{"compound": "single F-for-O substitution in an amorphous oxide with cation composition In:Ga:Zn = 2:3:1", "system": "nearest neighbors of the original O atom: Ga (1.86 Å), Zn (2.05 Å), In (2.10 Å), In (2.30 Å)", "method": "DD-PBE0", "remark": "a learned potential made the glass; not checked against measurements; one site in one model; one of its charges may have a lower form", "(+/-) CTL below the CBM [eV]": -0.84}
{"compound": "near-interface C_O plus H in an a-Al2O3/a-InGaZn4O7 stack", "system": "within non-crystalline InGaZn4O7, 1.9 Å from interface no. 1", "method": "HSE06 hybrid DFT", "remark": "one site in one model", "net spin magnetic moment in charge state +3 [Bohr magnetons]": 0.00}
{"compound": "gas-phase ligand exchange TiHCpCl2 + AlH3 → TiH2CpCl + AlH2Cl", "method": "ωB97X-D3(BJ)", "Ti–Cl interatomic distance for the bond that reacts in the first reactant [Å]": 2.21, "Ti–Cl Mayer bond order in the first reactant (reacting bond)": 1.11, "Hirshfeld charge q_Ti in reactant 1 [e]": 0.33, "bond distance d(Al–H) (reactant 2, reacting bond) [Å]": 1.59, "Mayer bond index for the Al-H bond that reacts in the second reactant": 0.95, "q_Hirshfeld(Al) in reactant 2 [e]": 0.49}
{"compound": "the reaction Al(CH3)2F* → Al(CH3)2* + F* on Pt(111)", "method": "harmonic transition-state theory on optB88-vdW//rev-vdW-DF2", "remark": "the same calculation in rev-vdW-DF2 missed its lab check on barriers; the barrier may be far too high, as the path may not begin at the reactant's lowest pose; a reactant or product has no intact minimum", "log10 of the reactive sticking coefficient at 300 °C": -0.3}
{"compound": "amorphous indium gallium zinc oxide with an atomic ratio of In:Ga:Zn = 4:1:1", "system": "O atom (neighbours In at 2.06 Å (which has 5 O), In at 2.10 Å (6 O), In at 2.15 Å (6 O), In at 2.23 Å (5 O)), undefected host, quenched structure no. 6, broadening width 1 eV, energies corrected to reproduce the experimental peak in ZnO", "method": "LAK with a full core hole on r²SCAN geometries", "remark": "such values missed their lab check; a learned potential made the glass", "X-ray absorption onset E_onset at the O K edge (0.25 Mb criterion) [eV]": 532.08, "spectral centroid Ec of the oxygen K-edge absorption in the range 528 to 548 eV [eV]": 538.44, "oxygen K-edge absorption peak energy (1st of 3 peaks) [eV]": 534.4, "energy of the 2nd of 3 maxima in the oxygen K-edge X-ray absorption spectrum [eV]": 539.2, "hν at O K-edge XAS peak 3 of 3 [eV]": 546.6}
{"compound": "gas-phase dissociative electron attachment e⁻ + TaO(OH)(OtBu)2 → TaO(OtBu)2⁻ + OH", "method": "PBE0-D3(BJ)//ωB97X-D3(BJ)", "remark": "not checked against measurements", "thermodynamic threshold energy at 0 K [eV]": 4.49}
{"compound": "HCOOH(ads) → COOH(ads) + H(ads) on Ru(0001) with 1.3 nm⁻² of preadsorbed 1,5-cyclooctadiene", "system": "1.59 nm² cell, cod: 1,5-cyclooctadiene", "method": "harmonic transition-state theory on optB88-vdW//rev-vdW-DF2", "remark": "the same calculation in rev-vdW-DF2 missed its lab check on clean surfaces' barriers", "log10 of the forward rate coefficient in s⁻¹ at 200 °C": 9.1, "log10 of the forward rate coefficient in s⁻¹ at 300 °C": 9.7, "log10 of the forward rate coefficient in s⁻¹ at 400 °C": 10.1, "log10 of the reverse rate coefficient in s⁻¹ per surface site at 300 °C, for unit coverages of the reacting species": 1.6}
{"compound": "perovskite CaTiO3 with 1 Ba for Ca and 1 Zr for Ti in 8 formula units", "system": "one quasi-random cell, stress-free, space group P1, pseudocubic axes a ≤ b ≤ c", "method": "DFT-LDA", "remark": "not checked against measurements; the perovskite cell's tilts and polarity may come from its cation order", "largest cell-angle deviation Δθ_max from 90° [deg]": 0.1}
{"compound": "α-cristobalite SiO2(101) with 4.9 single silanols per nm²", "system": "band of the O-H stretch of hydrogen-bonded OH bonded to Hf and Si (one mode per cell) at the reacting site before the step O-HfCl3* + H → O-HfCl2* + HCl (earlier: HfCl4 binds at O-H and loses Cl as HCl), 1.6 nm² cell", "method": "r²SCAN+rVV10", "remark": "such values missed their lab check in r2SCAN+rVV10; rough for a hydrogen-bonded group", "0→1 transition wavenumber (Morse oscillator estimate) [1/cm]": 3326}
{"compound": "a-In-Ga-O (cation ratio In:Ga = 3:1)", "system": "O atom (of a hydroxyl; neighbours Ga at 2.08 Å (which has 6 O), In at 2.14 Å (5 O), Ga at 2.16 Å (5 O); H at 0.992 Å; 0.99 Å from the defect) at interstitial H (charge +1; as a hydroxyl; nearest metals In at 2.6 Å, Ga at 2.6 Å, Ga at 2.7 Å, In at 2.9 Å and In at 2.9 Å)", "method": "r²SCAN with half a core hole", "remark": "such values missed their lab check; a learned potential made the glass", "O K-edge NEXAFS onset shift referenced to the same atom without the defect [eV]": 2.05, "O K-edge XAS centroid shift vs. the same atom in the defect-free structure [eV]": 1.17}
{"compound": "Zr diffusion along the coincidence interface of Cu(111) with Ta-terminated WC-type TaN(0001)", "system": "matched at 4:3 surface cells, rotated by 30°, TaN strained by -0.6% and -0.6%", "method": "RPBE", "remark": "the same calculation in r2SCAN missed its lab check; an idealized interface", "diffusion barrier of the Zr_CuV_Cu pair along [-101] [eV]": 0.65, "diffusion barrier of the Zr_CuV_Cu pair along [1-21] [eV]": 0.65}
{"compound": "polar orthorhombic (Pca21) Hf0.5Zr0.5O2 with Ca on 6.25% of the cation sites and compensating vacancies on 3.12% of the O sites", "system": "(001) film at -2% biaxial strain, one quasi-random Hf15Zr15Ca2O62 cell, uniform polarization reversal with oxygen crossing the cation planes, through Pbcm", "method": "r²SCAN+rVV10", "mean anion displacement relative to the cations [Å]": 0.698, "path-averaged Z* per anion [e]": -1.94}